Computed values

| formula | space group | functional | result |
|---|---|---|---|
| BiFe2I8 | #8 | r2SCAN+U+rVV10 | number of 6s electrons per bismuth atom in filled states 2.0; mean energy of the filled bismuth 6s states measured from the valence band edge -10.59 eV; number of 6p electrons per bismuth atom in filled states 2.3; number of 3d electrons per iron atom in filled states 6.2; mean energy of the filled iron 3d states measured from the valence band edge -4.77 eV; number of 5p electrons per iodine atom in filled states 5.3 |
| ScMg4Pd15 | #123 | r2SCAN meta-GGA | average volume per atom 15.3 Å³/atom |
| YAl5 | #182 | r2SCAN meta-GGA | average atomic basin volume of yttrium from Bader analysis 16.1 Å3; average atomic basin volume of aluminum from Bader analysis 18.8 Å3 |
| CaY2IrO6 | #14 | r2SCAN meta-GGA | number of 4d electrons per yttrium atom in filled states 1.2; mean energy of the filled yttrium 4d states measured from the valence band edge -4.30 eV; number of 5d electrons per iridium atom in filled states 6.7; mean energy of the filled iridium 5d states measured from the valence band edge -3.53 eV; number of 2p electrons per oxygen atom in filled states 5.0; mean energy of the filled oxygen 2p states measured from the valence band edge -3.88 eV |